Calculated properties

Within r2SCAN, Cu on the Al site at the coincidence interface between RuAl(110) and Si-terminated 3C-SiC(111) (1.64 nm² of interface per solute atom, surface cell ratio 13:20, relative rotation 16.1°, residual SiC strain 0.8% / -1.3%) (remark: not checked against measurements; an idealized interface, with no sites tried inside the SiC; the host has moments that may be an artifact; includes a transfer of charge that parted faces wouldn't have) is found to have a free-surface segregation energy from a substitutional site in bulk RuAl (negative if bound) (solute on the SiC fracture surface) of 1.15 eV.
Within r2SCAN, Al-site Cu at the commensurate RuAl(110)/TiN(111) heterointerface, N-terminated on the TiN side (1.64 nm² of interface per solute atom, surface cell ratio 13:21, relative rotation 11.3°, residual TiN strain 1.7% / -1.2%) (remark: not checked against measurements; an idealized interface, with no sites tried inside the TiN; the host has moments that may be an artifact; may not be fully relaxed) is found to have a free-surface segregation energy from a substitutional site in bulk RuAl (negative if bound) (solute on the TiN fracture surface) of 0.69 eV.